DFT results

## Mo3N2(10-11) surface (R-3c, No. 167), 8.3 Å film
r2SCAN+SOC results
remark: doubtful: it includes the strain energy of another functional's geometry
surface energy γ: 2.20 J m-2

## La5RuSn2(010) surface (Pbam, No. 55), 12.5 Å film
r2SCAN results
surface energy γ: 0.86 J m-2

## MgCdZnS3 (Cm)
r2SCAN results
heat of formation: -1.15 eV atom⁻¹

## L12 PtNi3 (Pm-3m, No. 221)
HISS results
average DOS within approximately ±0.2 eV of the Fermi level: 0.289 states/eV per atom
DOS spin polarization near EF: -17.55 %
maximum site-projected spin moment: 0.945 μ_B

## Ca2RuRh3Si4 (P-4m2, No. 115), neutral Ru self-interstitial (Ru_i), 30-atom cell
PBEsol results
average DOS within approximately ±0.4 eV of the Fermi level: 0.391 states/eV per atom

## Rb3TiCl6 (R-3, No. 148)
PBEsol results
heat of formation: -1.89 eV atom⁻¹

## Fe7Co(100) surface (I4/mmm, No. 139), 9.9 Å film
HSE06 results
average DOS within approximately ±0.2 eV of the Fermi level: 0.422 states/eV per atom
maximum site-projected spin moment: 3.210 μ_B

## YRhAu2 (I-4m2), (100) surface, 6.2 Å film
r2SCAN results
mean nearest-neighbour distance: 2.851 Å
geometric slab thickness excluding atomic radii: 4.357 Å
minimum distance between any two atoms: 2.780 Å

## AgCu2Al2(100) surface (P4/mbm, No. 127), 10.7 Å film
HSE06 results
theoretical bandgap energy: 0.00 eV

## Fe13Co3 (P4/mmm, No. 123)
PBEsol results
average DOS within approximately ±0.4 eV of the Fermi level: 0.800 states/eV per atom
DOS spin polarization near EF: 16.21 %
maximum site-projected spin moment: 2.496 μ_B

## Ti2NSb (P63/mmc), (11-20) surface, 8.0 Å film
r2SCAN results
surface energy γ: 1.37 J m-2

## Ga6AlAs4Sb3 (Cm)
HSE06 results
theoretical E_LUMO − E_HOMO: 0.152 eV

## TiFePt2 (I4/mmm, No. 139)
LDA results
total magnetic moment per atom: 0.59 μB per atom

## Y2CrMoCSi2 (Cm, No. 8)
HSE06 results
theoretical bandgap energy: 0.00 eV

## Au3In2Bi(010) surface (Cmcm, No. 63), 11.5 Å film
r2SCAN results
remark: doubtful: it includes the strain energy of another functional's geometry
surface energy γ: 0.67 J m-2

## Rh2PtAl (I-4m2)
r2SCAN results
a: 3.861 Å
unit-cell edge length c: 7.547 Å

## SrRh2Ga2(100) surface (I4/mmm, No. 139), 6.5 Å film
SOGGA results
average DOS within approximately ±0.2 eV of the Fermi level: 0.384 states/eV per atom

## NaHF2 (Pnnm, No. 58)
r2SCAN results
theoretical bandgap energy: 8.17 eV

## Fe5Al6 (Immm, No. 71)
PBEsol results
B0: 151 GPa

## Ni7Au2 (P-31m, No. 162), Pt atom occupying a Ni lattice site (PtNi) (next to 6 Au and 6 Ni), 1 in 21
PBEsol results
average DOS within approximately ±0.4 eV of the Fermi level: 1.453 states/eV per atom
DOS spin polarization near EF: -64.11 %
maximum site-projected spin moment: 0.675 μ_B

## Sc3HfC2Sb2 (P3m1, No. 156)
r2SCAN results
average DOS within approximately ±0.4 eV of the Fermi level: 0.430 states/eV per atom

## RaCd2P2 (P-3m1), (11-20) surface, 4.4 Å film
r2SCAN+SOC results
remark: doubtful: it includes the strain energy of another functional's geometry
surface energy γ: 0.59 J m-2

## Ti2C (Fd-3m, No. 227), Y atom occupying a Ti lattice site (YTi), 1 in 32
r2SCAN results
substitution energy E_sub: 1.61 eV

## ZrNbMn4 (F-43m, No. 216)
rMS-RPBEl results
average DOS within approximately ±0.4 eV of the Fermi level: 1.011 states/eV per atom
DOS spin polarization near EF: 29.08 %
maximum site-projected spin moment: 1.716 μ_B

## Co4NiAl5(101) surface (P4/mmm, No. 123), 11.0 Å film
PBEsol results
total magnetic moment per atom: 0.20 μB per atom

## YNi2CuGa4(10-10) surface (R-3m, No. 166), 5.8 Å film
HSE06 results
average DOS within approximately ±0.2 eV of the Fermi level: 0.288 states/eV per atom

## Na2HfI6, neutral Na-site vacancy (VNa) in a sheet, 36-atom cell
r2SCAN results
vacuum work function: 6.71 eV

## PuPt2 (Fd-3m, No. 227)
PBEsol+D3(BJ)-ATM results
average DOS within approximately ±0.4 eV of the Fermi level: 2.223 states/eV per atom
DOS spin polarization near EF: 79.71 %
maximum site-projected spin moment: 4.968 μ_B

## NiPS (P21/c), (010) surface, 10.9 Å film
HSE06 results
remark: doubtful: it includes the strain energy of another functional's geometry
surface energy γ: 0.28 J m-2

## Ba2Pd4AuSn3 (C222, No. 21)
PBEsol results
average DOS within approximately ±0.4 eV of the Fermi level: 0.549 states/eV per atom

## ZrMoSeTe3 (P3m1), P substituting for Te (site 3 of 3), 1 in 12
HSE03 results
average DOS within approximately ±0.4 eV of the Fermi level: 0.256 states/eV per atom

## La5GaSe4(100) surface (I4/m, No. 87), 14.4 Å film
PBEsol results
vacuum work function: 2.64 eV